Calculated properties

Compound & Space group & System & Theory & Remark & Result \\
\hline
gas-phase reaction Si(NMe2)3(OiPr) → Si(NMe2)3(OH) + propene & - & - & transition-state theory on ωB97M-V//PBE0-D3(BJ) & not checked against measurements & log10 of the first-order rate coefficient at the high-pressure limit, in s⁻¹, at 200 °C -15.1; log10 of the first-order rate coefficient at the high-pressure limit, in s⁻¹, at 300 °C -10.1; log10 of the first-order rate coefficient at the high-pressure limit, in s⁻¹, at 400 °C -6.5 \\
a Si dangling bond (backed by one Ge, one O and one Si) with added O near the interface of HfO2/SiO2 on Si0.75Ge0.25(001) strained to Si & - & 0.6 Å into the Si0.75Ge0.25 from interface 1, the upper (001) face of Si0.75Ge0.25 against SiO2 & DFT-HSE06 & one site in one model; one charge is only metastable; a lower structure may be missing; the passivant also bonds to other atoms; this method missed its lab check & E$_{t}$ − E$_{v}$ (0/-1), Si$_{0.75}$Ge$_{0.25}$ -0.36 eV \\
h-BN-like bulk AlN (layers kept flat) with 8.33 cat.% La overall and alternating La-containing and La-free basal planes & - & stress-free, Al44La4N48 cell & DFT (LDA) & not checked against measurements & total energy relative to the wurtzite structure 276.4 meV per formula unit \\
single Ir adatom on the Mo(211) surface & - & - & transition-state theory on r2SCAN+rVV10 & this method missed its lab check on barriers; the program warned about an electronic state; the slab's magnetism may be an artefact & hop frequency per pathway in the easiest direction at 25 °C 38 s⁻¹; hop frequency per pathway in the easiest direction at 100 °C 5200 s⁻¹; hop frequency per pathway in the easiest direction at 250 °C 1.5e+06 s⁻¹; hop frequency per pathway in the easiest direction at 400 °C 3.3e+07 s⁻¹ \\
indium gallium oxide (amorphous, 1 In per 1 Ga) & - & O atom (bonded to 1 In and 2 Ga at 1.85 to 2.09 Å) (the lower in coupling of 2 such), defect-free, quenched sample 4 & LAK on r2SCAN geometries & such values missed their lab check; a learned potential made the glass & C_Q (e²qQ/h) of ¹⁷O 4.55 MHz \\
reaction of HBr with Ga(OH)$_{2}$(H$_{2}$O)–SbH$_{2}$ (model compound for GaSb) that cleaves the Ga–Sb linkage in aqueous solution & - & 3 further explicit waters, etchant at 1 mol/L, its parts already together, direct path with no adduct & PBE0-D3(BJ)/SMD//B3LYP-D4 & this method missed its lab check; a lower path may exist; the metal has fewer neighbors than in many solids, so may react far more easily than its film; the metal may hold too few waters; ωB97M-V's barriers on metals are below measured ones & ΔG‡ at 25 °C (maximum rise in G from the reactants or any prior minimum) 78.6 kJ/mol; log10 of the Eyring rate constant per bond (s⁻¹) at 25 °C and 1 M preassociated etchant -1.0 \\
scandium-doped ZrO$_{2}$ in the polar Pca2_1 phase, Sc on 6.25% of cation sites with compensating V_O on 1.56% of O sites & - & (111) film at -1% biaxial strain, one quasi-random Zr30Sc2O63 cell, uniform polarization reversal with oxygen crossing the cation planes, through Pbcm & DFT (LDA) & the same calculation in r2SCAN+rVV10 missed its lab check; real films switch at far lower fields & intrinsic switching field from the maximum slope of the energy path, forward 15.6 MV/cm; backward intrinsic coercive field (maximum-slope estimate from the switching path) 14.8 MV/cm \\
amorphous InGaZnO4 (cooled at 270 K/ps) & - & Zn atom (bonded to 4 O; 2.48 Å from the defect) at interstitial H (charge +1; as a hydroxyl; nearest metals Zn at 2.4 Å, Zn at 2.5 Å, Ga at 2.6 Å, In at 2.8 Å and Zn at 2.8 Å) & LAK on r2SCAN geometries & such values missed their lab check; a learned potential made the glass; includes a lasting rearrangement of the glass; the sign means little, as η is near 1 & ⁶⁷Zn quadrupolar coupling constant C_Q -15.0 MHz \\
amorphous TiO$_{2}$ with 4.1×10¹⁴ OH/cm² & - & reaction O-H* + Hf(NMe2)4 → O-Hf(NMe2)3* + HNMe2 (Hf(NMe2)4 = tetrakis(dimethylamido)hafnium) at a full inhibitor layer of ethanol (bound by EtOH + OH* → C2H5O* + H2O; 4.1 per nm²), less one molecule per cell,, 1.46 nm² cell, gas at 10 Pa & transition-state theory on HSE06-D3(BJ)//r2SCAN+rVV10 & not checked against measurements; one patch of a glass that a learned potential made; with estimated vibrations & common logarithm of the net per-site reaction rate in s⁻¹ at 150 °C, competition from other reactions ignored -1.9; common logarithm of the net per-site reaction rate in s⁻¹ at 250 °C, competition from other reactions ignored -1.8; common logarithm of the net per-site reaction rate in s⁻¹ at 350 °C, competition from other reactions ignored -2.5 \\
bare Ru(0001) surface & - & reaction [C5H7N2]* + Ru(tmm)(CO)3 → [C5H7N2]Ru(tmm)(CO)2* + CO (Ru(tmm)(CO)3 = tricarbonyl(trimethylenemethane)ruthenium) at a full inhibitor layer of 1,3-dimethylimidazol-2-ylidene (bound by IMe → C5H7N2* + ½ H2; 3.8 per nm²), less one molecule per cell,, 1.57 nm² cell, gas at 10 Pa & transition-state theory on rev-vdW-DF2//r2SCAN+rVV10 & not checked against measurements; from a constrained structure, not a true saddle; the top may be a constrained point on the way into the layer; with estimated vibrations & log10 k$_{fwd}$ (k$_{fwd}$ in s⁻¹, adsorbed reactant) at 250 °C -4.7 \\
diamond (C) & - & Ru$_\text{C}$ & DFT-HSE06 & - & ZPL position for hole capture by a center of charge -1 4.92 eV; E$_{rel}$ (h⁺ capture at q = -1) 0.35 eV; average phonon energy for hole capture in charge state -1 89 meV; lower limit on the Huang–Rhys factor for hole capture by a center of charge -1 3.9; ΔE$_{b}$ (classical, nonradiative hole capture, q = -1) 15.03 eV; emission peak energy for radiative hole capture in charge state -1 4.57 eV \\
hydroxylated α-Al2O3(0001), with 15.3 bridging OH per nm² & - & reaction O-H* + AlMe2(OiPr) → O-AlMe2* + iPrOH (first ligand exchange), 1.37 nm² cell & r2SCAN+rVV10 & - & top of the slab's occupied states referenced to vacuum before the step -5.57 eV; vacuum-referenced LUMO level of the slab prior to the reaction -0.60 eV; change in the supercell dipole moment along the outward surface normal from the pre-reaction surface to the TS -0.38 e Å \\
silicon–thallium neutral-atom pair in isolation & - & lowest electronic state found, relative to the separate atoms & scalar-relativistic r2SCAN & not checked against measurements; lacks spin-orbit coupling, which matters here & V(r = 1.6 Å) 9.741 eV; V(r = 1.8 Å) 3.186 eV; V(r = 2 Å) 0.196 eV; V(r = 2.2 Å) -1.450 eV; V(r = 2.4 Å) -2.138 eV \\
Mo-site Ru paired with a neighbouring S vacancy in free-standing ML 2H-MoS$_{2}$ & - & - & r2SCAN+rVV10+SOC & such values missed their lab check & ε(+1/0) − E$_{v}$ 0.23 eV; E$_{c}$ − ε(+1/0) 1.50 eV; absolute (+1/0) transition level (vacuum level = 0) -5.89 eV; ε(0/-1) − E$_{v}$ 1.58 eV; E$_{c}$ − ε(0/-1) 0.14 eV; absolute (0/-1) transition level (vacuum level = 0) -4.54 eV \\
amorphous InGaZnO_x (In/Ga/Zn molar ratio 3/1/2) & - & O atom (bonded to 2 In and 1 Ga; 1.82 Å from the defect) at interstitial H (charge -1; as a hydroxyl; nearest metals In at 2.4 Å, In at 2.5 Å, Ga at 2.6 Å, Zn at 2.7 Å and Zn at 2.8 Å) & DFT-r2SCAN & such values missed their lab check; a learned potential made the glass; metals trap two of the electrons, and in HSE06 such forms are almost never as stable as charge +1 & C_Q (e²qQ/h) of ¹⁷O 5.06 MHz; EFG asymmetry parameter η 0.44 \\
Si0.5Ge0.5(100)-(2×1), with one H on each dimer atom & - & reaction Ge-H* + GeH4 → Ge-GeH3* + H2, 1.22 nm² cell & HSE06-D3(BJ)//r2SCAN+rVV10 & not checked against measurements; one random arrangement of the alloy & adsorbed-product state energy with respect to the isolated reactants -0.53 eV; ΔE$_{rxn}$ (separated reactants → separated products) -0.50 eV; energy cost of desorbing the volatile by-product 0.03 eV \\
low quartz (SiO$_{2}$) & - & O$_\text{i}$-As$_\text{Si}$ complex, charge 0, spin 1/2, about C1 symmetry, nucleus: Si with 4 O at 1.61 to 1.62 Å, 3.02 Å from the atom with the most spin & r2SCAN on HSE06 geometries & the isotropic part lacks core polarization & ²⁹Si isotropic hyperfine coupling constant 0.13 MHz; A$_{dip}$(²⁹Si) (A∥ = A$_{iso}$ + 2A_dip) -0.45 MHz \\
otherwise clean Si(001)-2×1, with one C atom just under the site & - & reaction Cl* + H* → HCl(g) (recombinative desorption) at neighbouring atoms of two dimers in one row (Si-Cl and Si-H), 2.36 nm² cell & transition-state theory on r2SCAN+rVV10 & this method missed its lab check on barriers; a bare dimer is flat rather than buckled in some state; a state with two lone dangling bonds may have a lower, spin-polarized form; the products lie above the transition state & log10 k (k in s⁻¹) at 400 °C -7.4; log10 k (k in s⁻¹) at 600 °C -2.6; log10 k (k in s⁻¹) at 800 °C 0.4; log10 k (k in s⁻¹) at 1000 °C 2.4 \\
stepped Cu(100) with a single Cu adatom and a close-packed step having Sb at every second edge position & - & - & DFT-PBEsol & the same calculation in r2SCAN+rVV10 missed its lab check on barriers; the adatom is metastable, as it's lower once it enters or rearranges the surface; it may sink or react before it hops; the added element's arrangement is assumed & activation energy for adatom hopping on the upper terrace 0.623 eV; activation energy for adatom hopping along the foot of the step 0.432 eV; hopping barrier for interlayer transport down the step, measured from the upper-edge site 0.909 eV; Ehrlich-Schwoebel (ES) barrier, hopping mechanism, as descent saddle minus terrace saddle 0.566 eV; energy barrier for an adatom at the upper step edge to descend by exchange with a step-edge atom 0.115 eV; additional step-edge barrier for exchange descent, taken as descent saddle energy minus terrace saddle energy -0.228 eV \\
NiCp(NO) adsorbed on Ni/Si-terminated NiSi(111) & - & - & detailed balance with unit sticking on r2SCAN+rVV10//rev-vdW-DF2 & the same calculation in rev-vdW-DF2 missed its lab check on binding energies & log10 of the rate constant for desorption in s⁻¹ at 200 °C -16.7; log10 of the rate constant for desorption in s⁻¹ at 300 °C -10.8; log10 of the rate constant for desorption in s⁻¹ at 400 °C -6.6 \\
gaseous GaMe(OMe) & - & name: methoxo(methyl)gallium & ωB97M-V without VV10//ωB97X-D3(BJ) & not checked against measurements & mean static electronic polarisability 10.2 Å^3 \\
ferroelectric TaLiO$_{3}$ & - & P$_\text{O}$ & DFT-HSE06 & an unsure finite-size correction; the host's gap is unsure; not checked against measurements & ε(+7/+5) − E$_{v}$ 2.98 eV; E$_{c}$ − ε(+7/+5) 2.50 eV \\
Heusler GaNbNi$_{2}$ & Fm$\bar{3}$m & r2SCAN structure & PBEsol + Boltzmann transport with a constant mean free path & the same calculation in r2SCAN missed its lab check; the lattice has imaginary phonons at 295 K in one or more functionals & single-band carrier concentration at 295 K from the absolute value of the mean R$_{H}$ 2.07 ×10²² cm⁻³; μ$_{Hall}$/ℓ (T = 295 K, MFP ℓ in nm) 2.39 cm²/(V s) \\
amorphous InGaZnO_x (In/Ga/Zn molar ratio 10/1/1) & - & O atom (of a hydroxyl; neighbours In at 2.16 Å (which has 6 O), In at 2.16 Å (6 O), Zn at 2.39 Å (5 O); H at 0.985 Å; 0.98 Å from the defect) at interstitial H (charge +1; as a hydroxyl; nearest metals Zn at 2.2 Å, In at 2.5 Å, In at 2.6 Å, In at 2.7 Å and In at 2.9 Å) & HSE06 ΔSCF on r2SCAN geometries & a learned potential made the glass; without the cell's charged background, about 0.2 eV higher per unit of positive charge & O 1s core-level binding energy shift relative to the O average in the defect-free film 0.98 eV \\
chlorinated monoclinic HfO2(-111), with 9.2 Cl per nm² & - & reaction Hf* + 4 Cl* + 4 CH3OH(g) → Hf vacancy + Hf(OCH3)4(g) + 4 HCl(g) at a top Hf atom (originally bonded to 4 O and 3 Cl), 1.31 nm² cell & HSE06-D3(BJ)//r2SCAN+rVV10 & r2SCAN+rVV10 missed its lab check on which materials etch; includes the strain of a crowded layer; may include a rearrangement of the surface & ΔE$_{rxn}$ per atom removed (overall reaction) 3.08 eV \\
dissociation of [VOCl(OH)(H$_{2}$O)$_{3}$]⁺ into [VO$_{2}$Cl(H$_{2}$O)$_{3}$] and H⁺ in aqueous solution & - & - & r2SCAN-D4/SMD//B3LYP-D4 with no outer waters and a literature proton hydration energy & the same calculation in ωB97M-V/SMD missed its lab check; the method's mean absolute error on like measurements is 4.0 log units & −log₁₀ K$_{a}$ (T = 25 °C) -5.5 \\
substrate-free Hf$_{0.5}$Zr$_{0.5}$O$_{2}$ film with a thickness of 3 cation layers, cut parallel to the (100) plane of the polar Pca21 crystal & - & polar axis c, Hf and Zr in alternate planes, bare, faces named by its polarization as cut & r2SCAN+rVV10 & not checked against measurements; the film left that phase as it relaxed, and what it became depends on the search & average bond length d$_{avg}$ of O coordinated to 2 metal atoms at the surface with positive polarization charge 2.01 Å; average Bader charge of O_2c on the P+ surface -1.27 e; average bond length d$_{avg}$ of O coordinated to 3 metal atoms at the surface with positive polarization charge 2.08 Å; average Bader charge of O_3c on the P+ surface -1.30 e; average bond length d$_{avg}$ of O coordinated to 4 metal atoms at the surface with positive polarization charge 2.24 Å; average Bader charge of O_4c on the P+ surface -1.34 e \\
intermetallic TiAl$_{3}$ & I4/mmm & H$_\text{i}$, another low site, H next to 3 Al and 2 Ti, 1.72 Å from the nearest ideal Al site & DFT-r2SCAN & - & net Bader charge of hydrogen -1.10 e; H Bader volume 7.0 Å^3 \\
gaseous GeHMe2⁻ & - & singlet, anion of: hydridodimethylgermanium & ωB97X-D3(BJ) & - & q$_{Hirshfeld}$(Ge) -0.24 e; Hirshfeld charge on the terminal H atom bonded to the central Ge -0.17 e; Hirshfeld partial charge on each Me ligand -0.29 e \\
monoclinic (P21/c) HfO2 with Al on 6.25% of the cation sites and Nb on 6.25% of the cation sites & - & clamped to the polar phase's (001) plane at 0% biaxial strain, in its own lowest orientation, one quasi-random Hf28Al2Nb2O64 cell & DFT (LDA) & not checked against measurements & smallest pseudocubic lattice constant 4.941 Å; intermediate pseudocubic lattice parameter 5.179 Å; longest pseudocubic lattice parameter 5.182 Å \\
gas-phase reaction TaBr5 + H2 → TaHBr4 + HBr & - & - & CCSD(T)//PBE0-D3(BJ) & not checked against measurements & heat of reaction at 298 K (ΔH, negative if exothermic) 105.8 kJ/mol \\
baddeleyite (ZrO$_{2}$) & - & Zr$_\text{i}$, charge -1, spin 1/2, about C1 symmetry, nucleus: O with 4 Zr at 2.14 to 2.26 Å, 2.15 Å from the atom with the most spin & DFT-HSE06 & the sign means little, as η is near 1 & eQV_zz/h at the ¹⁷O nucleus -0.57 MHz; EFG asymmetry parameter η 0.99 \\